## BaI6Sn2 (R-3m, No. 166)
optB88-vdW results
remark: without LO-TO splitting
highest Γ-point phonon frequency: 140 cm-1

## HfOSc2V (P4/mmm, No. 123)
CHGNet 0.3.0 (machine-learned potential) results
remark: not the ground state; without LO-TO splitting
highest Γ-point phonon frequency: 403 cm-1